First-principles data

ZnSnO3 (Amm2) | WC | volume: 16.6 Å³/atom